{"compound": "isolated In adatom on Ni(100)", "method": "transition-state theory on r²SCAN+rVV10 with RPBE's prefactor", "remark": "this method missed its lab check on barriers", "rate constant k_hop(25 °C) per path, easiest direction [s⁻¹]": 6.9e+06, "rate constant k_hop(100 °C) per path, easiest direction [s⁻¹]": 8.5e+07, "rate constant k_hop(250 °C) per path, easiest direction [s⁻¹]": 1.5e+09, "rate constant k_hop(400 °C) per path, easiest direction [s⁻¹]": 7.4e+09}
{"compound": "isolated In adatom on Al(111)", "method": "transition-state theory on r²SCAN+rVV10", "remark": "this method missed its lab check on barriers; only a scale, as the barrier is under 3 kT", "rate constant k_hop(25 °C) per path, easiest direction [s⁻¹]": 2.5e+11, "rate constant k_hop(100 °C) per path, easiest direction [s⁻¹]": 3.2e+11, "rate constant k_hop(250 °C) per path, easiest direction [s⁻¹]": 4.5e+11, "rate constant k_hop(400 °C) per path, easiest direction [s⁻¹]": 5.4e+11}
{"compound": "isolated B adatom on Cu(111)", "method": "transition-state theory on RPBE with r²SCAN+rVV10's prefactor", "remark": "the same calculation in r2SCAN+rVV10 missed its lab check on barriers", "rate constant k_hop(25 °C) per path, easiest direction [s⁻¹]": 2.3e+11, "rate constant k_hop(100 °C) per path, easiest direction [s⁻¹]": 4.7e+11}
{"compound": "a single Ru adatom on Au(111) under 1.5% of biaxial compression", "method": "transition-state theory on r²SCAN+rVV10", "remark": "not checked against measurements; only a scale, as the barrier is under 3 kT", "rate constant k_hop(25 °C) per path, easiest direction [s⁻¹]": 2.9e+11, "rate constant k_hop(100 °C) per path, easiest direction [s⁻¹]": 4.4e+11, "rate constant k_hop(250 °C) per path, easiest direction [s⁻¹]": 7e+11, "rate constant k_hop(400 °C) per path, easiest direction [s⁻¹]": 9.1e+11}
{"compound": "single Mn adatom on bare CoSi2(111), ending in a Si-Co-Si trilayer", "method": "transition-state theory on r²SCAN+rVV10", "remark": "this method missed its lab check on barriers", "rate constant k_hop(25 °C) per path, easiest direction [s⁻¹]": 3.8e-08, "rate constant k_hop(100 °C) per path, easiest direction [s⁻¹]": 0.00046, "rate constant k_hop(250 °C) per path, easiest direction [s⁻¹]": 21, "rate constant k_hop(400 °C) per path, easiest direction [s⁻¹]": 7900}
{"compound": "a single Pt adatom on 4H-SiC(0001), with one H on each top Si atom", "method": "transition-state theory on PBEsol with r²SCAN+rVV10's prefactor", "remark": "the same calculation in r2SCAN+rVV10 missed its lab check on barriers; it has partly or wholly broken a bond of the surface", "rate constant k_hop(25 °C) per path, easiest direction [s⁻¹]": 8.2e+06, "rate constant k_hop(100 °C) per path, easiest direction [s⁻¹]": 1e+08, "rate constant k_hop(250 °C) per path, easiest direction [s⁻¹]": 1.7e+09, "rate constant k_hop(400 °C) per path, easiest direction [s⁻¹]": 8.4e+09}
{"compound": "isolated Al atom adsorbed on the basal plane of single-layer 1T-HfSe₂", "method": "transition-state theory on PBEsol with r²SCAN+rVV10's prefactor", "remark": "the same calculation in r2SCAN+rVV10 missed its lab check on barriers", "rate constant k_hop(25 °C) per path, easiest direction [s⁻¹]": 3.3e+08, "rate constant k_hop(100 °C) per path, easiest direction [s⁻¹]": 2.1e+09, "rate constant k_hop(250 °C) per path, easiest direction [s⁻¹]": 1.7e+10, "rate constant k_hop(400 °C) per path, easiest direction [s⁻¹]": 5.5e+10}
{"compound": "isolated O adatom on Ta(100)", "method": "transition-state theory on RPBE with r²SCAN+rVV10's prefactor", "remark": "the same calculation in r2SCAN+rVV10 missed its lab check on barriers", "rate constant k_hop(25 °C) per path, easiest direction [s⁻¹]": 6e+07, "rate constant k_hop(100 °C) per path, easiest direction [s⁻¹]": 5.4e+08, "rate constant k_hop(250 °C) per path, easiest direction [s⁻¹]": 6.5e+09, "rate constant k_hop(400 °C) per path, easiest direction [s⁻¹]": 2.5e+10}
{"compound": "a single Mg adatom on Ge(100)-(2×1), with one H on each dimer atom", "method": "transition-state theory on HSE06//r²SCAN+rVV10 with r²SCAN+rVV10's prefactor", "remark": "the same calculation in r2SCAN+rVV10 missed its lab check on barriers; only a scale, as the barrier is under 3 kT", "rate constant k_hop(100 °C) per path, easiest direction [s⁻¹]": 2.1e+11, "rate constant k_hop(250 °C) per path, easiest direction [s⁻¹]": 4.9e+11, "rate constant k_hop(400 °C) per path, easiest direction [s⁻¹]": 7.9e+11}
{"compound": "a single Os adatom on Ru(0001)", "method": "transition-state theory on RPBE with r²SCAN+rVV10's prefactor", "remark": "the same calculation in r2SCAN+rVV10 missed its lab check on barriers", "rate constant k_hop(25 °C) per path, easiest direction [s⁻¹]": 37, "rate constant k_hop(100 °C) per path, easiest direction [s⁻¹]": 5900, "rate constant k_hop(250 °C) per path, easiest direction [s⁻¹]": 1.9e+06, "rate constant k_hop(400 °C) per path, easiest direction [s⁻¹]": 4.8e+07}
{"compound": "isolated Ag atom on a WS₂ monolayer under 3% in-plane biaxial tensile strain", "method": "transition-state theory on rev-vdW-DF2 with r²SCAN+rVV10's prefactor", "remark": "the same calculation in r2SCAN+rVV10 missed its lab check on barriers; only a scale, as the barrier is under 3 kT", "rate constant k_hop(25 °C) per path, easiest direction [s⁻¹]": 9.3e+10, "rate constant k_hop(100 °C) per path, easiest direction [s⁻¹]": 1.4e+11, "rate constant k_hop(250 °C) per path, easiest direction [s⁻¹]": 2.4e+11, "rate constant k_hop(400 °C) per path, easiest direction [s⁻¹]": 3.2e+11}
{"compound": "single Ge atom adsorbed on clean MgO(100)", "method": "transition-state theory on HSE06//r²SCAN+rVV10 with r²SCAN+rVV10's prefactor", "remark": "the same calculation in r2SCAN+rVV10 missed its lab check on barriers; assumes that the spin changes freely along the path", "rate constant k_hop(25 °C) per path, easiest direction [s⁻¹]": 0.35, "rate constant k_hop(100 °C) per path, easiest direction [s⁻¹]": 110, "rate constant k_hop(250 °C) per path, easiest direction [s⁻¹]": 80000, "rate constant k_hop(400 °C) per path, easiest direction [s⁻¹]": 3e+06}
{"compound": "a single Co adatom on monolayer h-BN under 3% of biaxial tension", "method": "transition-state theory on r²SCAN+rVV10", "remark": "this method missed its lab check on barriers; only a scale, as the barrier is under 3 kT", "rate constant k_hop(400 °C) per path, easiest direction [s⁻¹]": 2.5e+11}
{"compound": "Ti adatom on Ti(0001), ε_biax = −3%", "method": "transition-state theory on RPBE", "remark": "not checked against measurements; the clean slab's structure differs between functionals; the prefactor is assumed, and may be tenfold off; only a scale, as the barrier is under 3 kT", "rate constant k_hop(250 °C) per path, easiest direction [s⁻¹]": 6.5e+11, "rate constant k_hop(400 °C) per path, easiest direction [s⁻¹]": 1.6e+12}
{"compound": "isolated C adatom on W(100)", "method": "transition-state theory on r²SCAN+rVV10", "remark": "this method missed its lab check on barriers; the slab's magnetism may be an artefact", "rate constant k_hop(25 °C) per path, easiest direction [s⁻¹]": 4.8e-19}
{"compound": "isolated Sn adatom on Rh(110)", "method": "transition-state theory on RPBE with PBEsol's prefactor", "remark": "the same calculation in r2SCAN+rVV10 missed its lab check on barriers", "rate constant k_hop(25 °C) per path, easiest direction [s⁻¹]": 920000, "rate constant k_hop(100 °C) per path, easiest direction [s⁻¹]": 1.7e+07, "rate constant k_hop(250 °C) per path, easiest direction [s⁻¹]": 4.5e+08, "rate constant k_hop(400 °C) per path, easiest direction [s⁻¹]": 2.8e+09}